HSE06-D3//r²SCAN+rVV10 predicts that RuO4(ads) on bare α-phase Al2O3(0001) (coverage 0.73 per nm², intact) (remark: not checked against measurements; the gap nearly closes, so it's sensitive to the cell and method) has an E_slab+ads − E_slab − E_ads,free of -0.92 eV.
RPBE//rev-vdW-DF2 gives N2H4 adsorbed on Mo(110) precovered with 6.2 Br per nm² (1.12 nm² cell) (remark: the same calculation in rev-vdW-DF2 missed its lab check on clean surfaces) a chemisorption or physisorption energy (negative if bound) of -0.50 eV and a ΔΔE_ads vs. clean surface (positive = weaker binding) of 0.41 eV.
vdW-DF2 predicts that H(ads) on bare Ru(10-10), atomic adsorption (coverage 1.09 per nm²) (remark: the same calculation in r2SCAN+rVV10 missed its lab check) has an E_slab+ads − E_slab − E_ads,free of -2.76 eV and an adsorption energy E_ads, with ½ E(H2) as the adsorbate reference of -0.31 eV.
ωB97M-V//r²SCAN+rVV10 gives Hf(OEt)4 adsorbed on α-cristobalite SiO2(101) with 4.9 single silanols per nm² (coverage 0.61 per nm², intact) (remark: the same calculation in r2SCAN+rVV10 missed its lab check; counts from the monomer, though the vapour can be largely dimers; at best metastable, as a reacted form is lower in r2SCAN+rVV10) an E_slab+ads − E_slab − E_ads,free of -1.53 eV.